PBEsol at r2SCAN's lattice gives a boron–hydrogen defect pair (B_In–Hᵢ) in InP (charge -1, C3v symmetry) (remark: the defect has a further local mode, which wasn't calculated) a defect bond length d_B-H from a single-k-point calculation in the 64-site supercell of 1.229 angstrom.